According to r2SCAN, niobium(III) oxide(001) surface in No. 15 (film thickness 9.2 Å) has a theoretical band gap of 0.00 eV.